Simulation summary

monoclinic YIrIn (C2/m, #12); PET-OMat-S (machine-learned potential) (remark: doubtful: it relaxed to a cell whose proportions differ from the given one's by over 8%); frequency of the lowest Γ-point optical mode (negative values denote imaginary frequencies): 79.35 cm^-1
ScTlS2 (R-3m); PBEsol; frequency of the lowest Γ-point optical mode (negative values denote imaginary frequencies): 55.33 cm^-1
CsMg3CdP3 (Pmm2); PBEsol; frequency of the lowest Γ-point optical mode (negative values denote imaginary frequencies): 38.65 cm^-1; mean electronic dielectric constant ε∞: 7.624; isotropically averaged refractive index n(λ → ∞): 2.761
TaNiGe (P4/nmm); SevenNet-0 (machine-learned potential); frequency of the lowest Γ-point optical mode (negative values denote imaginary frequencies): 59.73 cm^-1